Calculated properties

Ti2Ta2NbVC6 (Amm2) was studied in LDA (remark: doubtful: it includes the strain energy of another functional's geometry), where its enthalpy of mixing ΔH_mix from the I4mm end members TiTaNbC₃ and TiTaVC₃ equals 7.026 meV atom⁻¹.